DFT results

When a surface Zr atom (bonded to 6 O and H; 0.9 Å below the adsorbate-free surface's top heavy atom) beside intact adsorbed SiHCl3 on clean (1̄11)-oriented monoclinic ZrO₂ surface (coverage 0.75 per nm²) is calculated with r2SCAN ΔSCF on r2SCAN+rVV10 geometries (remark: its lab check passed, but had no case like this; at best metastable, as a reacted form is lower; less sure for a transition metal in a compound), the ΔE_B(Zr 3d5/2) relative to the substrate line is -0.29 eV, the Zr 3d5/2 CLS in the initial-state approximation, relative to the substrate peak is -0.37 eV and the ΔBE_final(Zr 3d5/2) vs. substrate peak is 0.08 eV.
When a Zr atom (bonded to 4 Cl, and to N and 2 Ta of the surface) of intact adsorbed ZrCl4 on distorted, bare (100) slab of cubic TaN (coverage 0.65 per nm²) is calculated with PBEsol ΔSCF on r2SCAN+rVV10 geometries (remark: not checked against measurements; the thin slab distorts; the surface is metastable, as it has a lower form; the slab is probably too thin, so it may be 0.4 eV off; less sure for a transition metal in a compound), the E_B(Zr 3d5/2) + Φ(adsorbate-free surface) − E_B(Zr 3d5/2 of Zr bonded to 4 Cl in gas-phase ZrCl₄) is -5.60 eV.
We ran HSE06 ΔSCF on r2SCAN+rVV10 geometries on a Zr atom (in C9H17N2Zr; bonded to 2 N and 5 C, and to Ge of the surface) of the adsorbed product of the step ZrCp(NMe2)3 → Zr(C5H5)(NMe2)2* + NMe2* on bare Ge(100) in the p(2×2) buckled-dimer reconstruction (coverage 0.78 per nm²) (remark: not checked against measurements; the product may have lower forms; less sure, as electrons probably drifted into a level that the hole pulls down; less sure for a transition metal in a compound) and found that its Zr 3d5/2 core-level shift (CLS) vs. gas-phase CpZr(NMe2)3 Zr bonded to 3 N and 5 C is 0.01 eV.
We ran HSE06 ΔSCF on r2SCAN+rVV10 geometries on a Zr atom (bonded to 4 Cl, and to N of the surface) of intact adsorbed ZrCl4 on a-Si₃N₄ whose surface holds 4.3 F and 4.3 NH per nm² (coverage 0.86 per nm²) (remark: not checked against measurements; one small patch, and a learned potential made the glass; the surface is metastable, as it has a lower form; less sure for a transition metal in a compound) and found that its XPS chemical shift of Zr 3d5/2 vs. Zr bonded to 4 Cl in ZrCl₄(g) is -1.90 eV.
We ran r2SCAN ΔSCF on r2SCAN+rVV10 geometries on a Zr atom (in C7H11NZr; bonded to N and 5 C, and to 3 O of the surface) of the adsorbed product of the step O-H* + O-Zr(C5H5)(NMe2)2* → (O)2Zr(C5H5)(NMe2)* + HNMe2 (earlier: ZrCp(NMe2)3 binds at O-H and loses NMe2 as HNMe2) on amorphous InGaZnO₄ bearing 6.9 OH groups per square nanometer (coverage 0.86 per nm²) (remark: not checked against measurements; one small patch, and a learned potential made the glass; the surface is metastable, as it has a lower form; the product may have lower forms; less sure for a transition metal in a compound) and found that its Zr 3d5/2 core-level shift (CLS) vs. gas-phase CpZr(NMe2)3 Zr bonded to 3 N and 5 C is 0.80 eV, its initial-state part of the Zr 3d5/2 shift (relative to Zr bonded to 3 N and 5 C in gaseous ZrCp(NMe2)3) is 1.49 eV and its final-state (screening) part of the Zr 3d5/2 shift (relative to Zr bonded to 3 N and 5 C in gaseous ZrCp(NMe2)3) is -0.69 eV.
When a Zr atom (bonded to 3 N and 5 C) of intact adsorbed ZrCp(NMe2)3 on amorphous Al₂O₃ bearing 7.2 OH groups per square nanometer (coverage 0.45 per nm²) is calculated with PBEsol ΔSCF on r2SCAN+rVV10 geometries (remark: not checked against measurements; one small patch, and a learned potential made the glass; the surface is metastable, as it has a lower form; at best metastable, as a reacted form is lower; a bond of the surface opens; less sure for a transition metal in a compound), the Zr 3d5/2 core-level shift (CLS) vs. gas-phase CpZr(NMe2)3 Zr bonded to 3 N and 5 C is 0.89 eV.